Within r2SCAN+rVV10, the 10-cation-layer free-standing (11-20) slab of hexagonal wurtzite AlN (P63mc) (with 4 H2O taken up on each face per 27 Å² cell) (remark: not checked against measurements) is found to have a surface stress along the 4.97 Å cell edge (tensile positive) of -0.19 N/m, a surface stress σ$_{s}$ perpendicular to the 4.97 Å cell vector (negative if compressive) of 0.37 N/m and a shear surface stress abs(f$_{12}$) (axis 1 along the 4.97 Å lattice vector) of 0.31 N/m.